Computed values

[GGA-PBEsol] MnCo3 (I4/mmm) (remark: doubtful): lattice parameter a = 3.451 angstrom, c-axis length = 13.78 angstrom, density ρ = 9.383 g cm⁻³, average distance from each atom to its closest neighbor = 2.429 angstrom, shortest interatomic distance d_min = 2.429 angstrom
[HSE] Nb5IrRh4 (P4/mmm), (110) surface, 6.0 Å slab (remark: doubtful: it includes the strain energy of another functional's geometry): surface energy σ = 2.68 J m⁻²